Computed values

Calculations on Au4Mg3 [Immm] with HSE06 yield a mean density of states in a window of roughly ±0.2 eV centred on EF of 0.257 states/eV per atom. Calculations on NiAs-type PdTe ([1-100], [0001] shear strain component = +3.38%) with TASK yield a mean density of states in a window of roughly ±0.2 eV centred on EF of 0.479 states/eV per atom and a mean carrier speed at the Fermi energy of 6.120 10⁵ m/s.